{"compound": "Zr2FeN", "space_group": "P63/mmc", "method": "GGA-PBEsol", "crystallographic density Dx [g cm⁻³]": 7.33, "energy above the lowest-energy combination of other phases [meV atom⁻¹]": 298, "density of states at the Fermi level [per eV per atom]": 0.43}
{"compound": "Ir₂Si₃Te₃", "space_group": "R3̄, No. 148", "method": "r2SCAN+rVV10", "crystallographic density Dx [g cm⁻³]": 8.22, "energy above the lowest-energy combination of other phases [meV atom⁻¹]": 6, "cohesive energy (E_coh) [eV/atom]": 5.08}
{"compound": "Cu2O(SO4)", "space_group": "Fddd", "method": "r2SCAN+U", "largest altermagnetic splitting between spin-up and spin-down bands [eV]": 0.34, "average AM spin splitting [eV]": 0.070, "energy by which the lowest altermagnetic ordering is favored over its best non-AM competitor [meV per magnetic atom]": 3.9}
{"compound": "AlGeSe", "space_group": "P2/m, No. 10", "method": "r2SCAN+rVV10", "average volume per atom [Å³/atom]": 24.6}
{"compound": "Mn3RuSi", "space_group": "P4/nmm", "method": "r²SCAN", "relative volume change on filling with nitrogen [%]": 2.0, "average binding energy of interstitial N [eV]": 1.53, "decomposition energy after filling with nitrogen (negative if stable) [meV atom⁻¹]": 24, "magnitude of the volume change per added N atom [Å3]": 2.7}
{"compound": "YTi₄Mn₂(110)", "space_group": "I4/mmm, No. 139", "method": "r²SCAN", "workfunction [eV]": 3.76}
{"compound": "CrCoP", "space_group": "P-62m", "method": "r²SCAN", "formation energy per atom [eV/atom]": -0.54}
{"compound": "Co₃Ga₄", "space_group": "R3̄m, No. 166", "method": "r2SCAN+DMFT at 600 K with a fixed double counting, paramagnetic", "Eg (DMFT, paramagnetic) [eV]": 0.0, "ratio of the DMFT effective mass to the band mass": 1.39, "Sommerfeld coefficient γ per formula unit from DMFT [mJ/(mol K²)]": 16.0, "largest single-axis instantaneous local moment from dynamical mean-field theory [μ_B]": 1.39, "largest PM-state long-lived site magnetic moment along one axis calculated with DMFT [μ_B]": 0.18}
{"compound": "Mg₃MnScN₄", "space_group": "P2/c, No. 13", "method": "r²SCAN", "magnetic moment per atom [μB/atom]": 0.00}
{"compound": "ZrGe₃", "space_group": "I4/mmm, No. 139", "method": "r²SCAN", "average volume per atom [Å³/atom]": 19.4}
{"compound": "Nb₃NiSi₂", "space_group": "Pnma, No. 62", "method": "r²SCAN", "crystallographic density Dx [g cm⁻³]": 7.13, "energy above the lowest-energy combination of other phases [meV atom⁻¹]": 132, "cohesive energy (E_coh) [eV/atom]": 6.13, "density of states at the Fermi level [per eV per atom]": 0.61}
{"compound": "MnTiTe₂", "space_group": "P4/mmm, No. 123", "method": "r2SCAN+rVV10", "average volume per atom [Å³/atom]": 26.5}
{"compound": "Y₂Cu₃As₄", "space_group": "P4/nmm, No. 129", "method": "PET-MAD, harmonic, on a structure that the potential relaxed and DFT didn't", "lowest Γ-point optical phonon frequency from a machine-learned potential (negative if imaginary) [cm-1]": -24, "maximum phonon frequency at Γ from a machine-learned interatomic potential (no NAC) [cm-1]": 235, "minimum phonon frequency over cell-doubling q-points with a machine-learned interatomic potential (negative values denote imaginary frequencies) [cm-1]": -24, "wavenumber of the largest imaginary mode from a machine-learned force field (written as negative, 0 if absent) [cm-1]": -24, "highest phonon wavenumber calculated with a machine-learning force field [cm-1]": 248}
{"compound": "RbCaSb", "space_group": "P4/nmm", "method": "r2SCAN+rVV10", "bulk modulus K [GPa]": 21}
{"compound": "NiFeHTeO₆", "space_group": "P2₁, No. 4", "method": "r2SCAN+U", "max. atomic moment [μ_B]": 3.98, "energy change from FM to the most stable non-FM ordering [meV per magnetic atom]": -48.7}
{"compound": "ZrCoPd₂", "space_group": "Pm, No. 6", "method": "r²SCAN", "remark": "the magnetic order is undecided", "magnetic moment per atom [μB/atom]": 0.34}